Within r2SCAN, S substituting for Si at the Σ3 (112)[1-10] symmetric tilt grain boundary in fluorite CoSi2 (2.89 solute atoms per nm²) (remark: the solute changed the boundary's structure) is found to have a d_min(S-Co) of 2.22 angstrom, a d_min(S-Si) of 2.35 angstrom, a Q_Bader of solute S of -0.86 e and a grain boundary expansion relative to the clean boundary, measured along the boundary normal of 0.03 angstrom.